First-principles data

formula  symmetry  theory  energy of mixing from FeSc2Si2 and FeSc2Ge2 in the Immm structure [meV/atom]
FeSc2SiGe  Imm2  MACE-MPA-0 (machine-learned potential)  12.77